formula & symmetry & theory & V/N [Å³ per atom] \\
\hline
Ti3Si3TeSe2 & Cmm2 & r²SCAN+rVV10 & 18 \\
Ga2TiO5 & Cmcm & r²SCANh & 11 \\